polar o-phase (Pca21) ZrO2 (011) film with 8 layers of metal ions and vacuum on both sides, biaxially strained by -1.5%, bare surfaces, polar axis [001], surface polarity assigned as cut / r2SCAN+rVV10 (remark: not checked against measurements; the film left that phase as it relaxed, and what it became depends on the search) / half the slab's total excess 2D stress along the 5.19 Å lattice vector (tensile positive) -3.06 N/m / excess stress per surface transverse to the 5.19 Å cell edge (positive values tensile) 9.80 N/m / unsigned excess shear stress τ per film face along the cell's 5.19 Å side 0.02 N/m